With r2SCAN on HSE06 geometries, we obtain for La on Hf's site next to interstitial Li in monoclinic HfO2 (P21/c) (charge +2, spin 1, about C1 symmetry, nucleus: O with 1 Li at 2.03 Å, 2 Hf at 2.08 to 2.30 Å, 1 O at 2.22 Å and 1 La at 2.38 Å, with the most spin) (remark: in a test radical the isotropic part was over 25% off the all-electron value) a ¹⁷O hyperfine coupling (Axx + Ayy + Azz)/3 of -44.1 MHz and a ¹⁷O dipolar hyperfine coupling T (A∥ = a_iso + 2T) of -39.5 MHz.

With PBEsol on HSE06 geometries, we obtain for the Ga_Al–N_O center in alpha-alumina (R-3c) (charge 0, spin 1/2, about C1 symmetry, nucleus: O with 4 Al at 1.86 to 1.97 Å, 2.83 Å from the atom with the most spin) a ¹⁷O hyperfine coupling (Axx + Ayy + Azz)/3 of -2.17 MHz, a ¹⁷O dipolar hyperfine coupling T (A∥ = a_iso + 2T) of -3.13 MHz, a ¹⁷O quadrupole coupling constant of 2.23 MHz and a Voronoi spin population of the atom of 0.017 electrons.